First-principles data

Calculations on the reaction pyridine → C5H4N* + H* (by C-H scission) on wurtzite-structure (B4) CoO(0001) with 5.7 bridging OH per nm², standing in for the native oxide of cobalt (in-plane cell area 1.40 nm², pressure of the gas 10 Pa) with transition-state theory on HSE06-D3(BJ)//r2SCAN+rVV10 (remark: r2SCAN+rVV10 missed its lab check on sticking probabilities; a by-product's leaving isn't counted; a lower path may exist; includes a rearrangement of the surface; other bonds change too; the product can fall back, so it assumes a further step that takes 1 s) yield a log10 of the net rate per site in s⁻¹, ignoring competing reactions (150 °C) of -5.8, a log10 of the net rate per site in s⁻¹, ignoring competing reactions (250 °C) of -7.2, a log10 of the net rate per site in s⁻¹, ignoring competing reactions (350 °C) of -8.1 and a log10 of the net rate per site in s⁻¹, ignoring competing reactions (450 °C) of -8.7.
With PBEsol on HSE06 geometries, we obtain for indium replacing aluminum in corundum (aluminium oxide) (charge -1, spin 1/2, about C3 symmetry, nucleus: O with 3 Al at 1.80 to 1.90 Å and 1 In at 2.10 Å, 2.1 Å from the atom with the most spin, mean of 3 alike) (remark: this charge is never the stable one; the sign means little, as η is near 1) a quadrupole coupling eQVzz/h of ¹⁷O of 1.69 MHz.
With r²SCAN, we obtain for MoSi2 (moly disilicide) [#139] (C11b phase, under uniaxial tensile stress along [111]) a strain energy (at 1% tensile strain) of 2.0 meV/atom, a strain energy (at 2.5% tensile strain) of 12.3 meV/atom, a strain energy (at 5% tensile strain) of 46.4 meV/atom, a strain energy (at 7.5% tensile strain) of 97.6 meV/atom and a strain energy (at 10% tensile strain) of 161.3 meV/atom.
With ωB97M-V//ωB97X-D3(BJ), we obtain for dissociative ionization of gaseous SiCl3(NH2) into SiCl2(NH2) + Cl⁺ + 2 e⁻ by electron impact (remark: not checked against measurements) a thermochemical threshold energy at 0 K of 17.82 eV.
With HSE06//r2SCAN+rVV10, we obtain for the reaction H(surface) + HI(g) → I(surface) + H2(g) on Si0.5Ge0.5(100)-(2×1) with one H on each dimer atom, after exchanging 1.6 H per nm² for I (lateral cell area of 1.23 nm²) (remark: r2SCAN+rVV10 missed its lab check on metals; one random arrangement of the alloy) a mean reaction energy (from zero up to this coverage) of -0.78 eV and a mean reaction energy (from 0.8 per nm² up to this coverage) of -0.77 eV.
Calculations on Hf-doped wurtzite Al0.75Sc0.25N with Hf on 18.8% of cation sites and charge-compensating vacancies on 6.25% of cation sites (zero external stress, random alloy modelled by one Al24Sc12Hf9N48 SQS, no domain walls) with r2SCAN+rVV10 (remark: not checked against measurements) yield an elastic constant C11 of 276 GPa, an elastic constant C12 of 171 GPa, an elastic constant C13 of 135 GPa, an elastic constant C33 of 158 GPa and an elastic constant C44 of 120 GPa.
With PBEsol on HSE06 geometries, we obtain for a Si vacancy (charge -2; 8.8 Å into the Si from the interface; nearest its centre are Si at 1.0 Å, Si at 2.1 Å and Si at 2.1 Å) in a stack of SiO2 on Si(001) (model 3) (remark: atoms' shifts narrowly missed their lab check; one small model of the interface; the carrier is trapped on other atoms nearby) an initial-state Si 2p binding-energy shift caused by the defect (one atom 1.0 Å from the defect's centre) of 0.37 eV, an initial-state Si 2p binding-energy shift caused by the defect (one atom 2.1 Å from the defect's centre, the lower in value of 2 sorts there) of -0.59 eV, an initial-state Si 2p binding-energy shift caused by the defect (one atom 2.1 Å from the defect's centre, the higher in value of 2 sorts there) of -0.52 eV, an initial-state Si 2p binding-energy shift caused by the defect (one atom 2.2 Å from the defect's centre) of -0.54 eV, an initial-state Si 2p binding-energy shift caused by the defect (one atom 3.4 Å from the defect's centre) of -0.48 eV and an initial-state Si 2p binding-energy shift caused by the defect (one atom 3.5 Å from the defect's centre) of -0.59 eV.
Calculations on gaseous GeMe3(OPh) (name: trimethyl(phenoxy)germane) with binary-encounter-Bethe (BEB) theory on Hartree-Fock orbitals with an ωB97M-V threshold (remark: not checked against measurements) yield a total electron-impact ionization cross section at 10 eV of 0.537 Å², a total electron-impact ionization cross section at 12 eV of 1.43 Å², a total electron-impact ionization cross section at 15 eV of 3.44 Å², a total electron-impact ionization cross section at 20 eV of 8.78 Å², a total electron-impact ionization cross section at 30 eV of 16.9 Å² and a total electron-impact ionization cross section at 50 eV of 23.8 Å².